Simulation summary

PBEsol+DMFT run on Ta7Ni6 (R-3m) finished: highest long-lived on-site d-electron moment in the paramagnetic (PM) phase = 0.074 μB, max. instantaneous d moment = 1.068 μB, quasiparticle mass enhancement = 1.148
BEEF-vdW run on Zn5PbS4Se2 (P3m1, #156) (remark: doubtful: the gap is so narrow that the bands may be crossed or inverted) finished: calculated direct band gap = 0.865 eV
DFT (r2SCAN) run on SrGeF6 (Fm-3m) finished: ΔHf = -3.30 eV/atom
SCAN run on Al8Ni2Rh4IrAg (Imm2, #44) finished: electronic density of states near the Fermi level (within about 0.4 eV) = 0.410 states/eV per atom